Crystal & Symmetry & Method & E_form [eV per atom] \\
\hline
O4STe & C2/c, no. 15 & r2SCAN+rVV10 & -1.0 \\
CaY2Zn2 intermetallic & Cmcm, no. 63 & r²SCAN & -0.2 \\
TiMn6Si6 (titanium manganese silicide) & P6/mmm, no. 191 & r²SCAN & -0.4 \\
MnHfTe4 (manganese hafnium telluride) & P2/m, no. 10 & r2SCAN+rVV10 & -0.6 \\
Ca8Fe5W3O24 (calcium iron tungsten oxide) & P-1, no. 2 & r2SCAN+U & -2.6 \\
RbCuInBr6 (rubidium copper indium bromide) & P1, no. 1 & r2SCAN+rVV10 & -1.0 \\
YIrH6 & R-3m & r²SCAN & -0.5 \\
NbNiSeTe & Pmna, no. 53 & r2SCAN+rVV10 & -0.6 \\
La8S3Se4Si & R-3m, no. 166 & r2SCAN+rVV10 & -2.2 \\
La5Ni2In intermetallic & I4/mcm, no. 140 & r²SCAN & -0.3 \\
LaPd2Sn2 & I4/mmm & r²SCAN & -0.8 \\
Co3F11Li4O & P1, no. 1 & r2SCAN+U & -2.5 \\